Computed values

A (100)-oriented surface of Cd2HgS2Te (I-4m2, #119) (d_slab = 6.5 Å) was studied in DFT-PBEsol, where its electron affinity χ equals 4.35 eV. Within DFT (r2SCAN), the (11-20) surface of MgPbS2 (R-3m) (3.9 Å film) is found to have an electron affinity χ of 2.46 eV. A (11-20)-oriented surface of NaLiZnTe2 (P3m1, #156) (d_slab = 11.0 Å) was studied in optB88-vdW, where its electron affinity χ equals 3.54 eV. A (010)-oriented surface of CdHg4Te5 (Imm2, #44) (d_slab = 11.5 Å) was studied in DFT-PBEsol, where its electron affinity χ equals 4.28 eV. Within HISS, a (110)-oriented surface of Ba2AuSb (Fm-3m, #225) (d_slab = 8.6 Å) is found to have an electron affinity χ of 2.55 eV. Within rMS-RPBEl, a 2D sheet of SiBiTe3 is found to have an electron affinity χ of 3.77 eV. A (100)-oriented surface of alpha-cristobalite GeO2 (P41212, #92) (d_slab = 12.5 Å) was studied in DFT-PBEsol, where its electron affinity χ equals 5.03 eV. A (11-20)-oriented surface of In2Al3P3Sb2 (R3m, #160) (d_slab = 6.2 Å) was studied in DFT (r2SCAN), where its electron affinity χ equals 4.75 eV. The (010) surface of Cd2HgO3 (Imm2) (10.8 Å film) was studied in DFT (r2SCAN), where its electron affinity χ equals 5.50 eV. Within DFT (LDA), a sheet of ScBi2SbTe6 (Pm) (2 layers) (remark: doubtful) is found to have an electron affinity χ of 5.06 eV. Within rev-vdW-DF2, a 2D sheet of Sn2PtS4Se2 (remark: doubtful) is found to have an electron affinity χ of 5.03 eV. Within DFT (r2SCAN), a (001)-oriented slab of PbF3 (about 9 Å thick, with bromine in place of the outermost fluorine) is found to have an electron affinity χ of 5.06 eV. Within HISS, a (100)-oriented surface of Ga5P2AsSb2 (Imm2, #44) (d_slab = 8.1 Å) is found to have an electron affinity χ of 3.83 eV. A (11-20)-oriented surface of Li4SrBi2 (R-3m, #166) (d_slab = 11.9 Å) was studied in DFT (r2SCAN), where its electron affinity χ equals 3.00 eV. Within GAM, a (110)-oriented surface of Ag2HgGeSe2Te2 (Fmm2, #42) (d_slab = 6.1 Å) (remark: doubtful: the cells may differ in a second way, such as a distortion that only some of them made, so their differences needn't come from the stated change) is found to have an electron affinity χ of 4.24 eV. A (100)-oriented surface of Ba2CaS3 (Immm, #71) (d_slab = 6.4 Å) was studied in DFT-PBEsol, where its electron affinity χ equals 2.40 eV.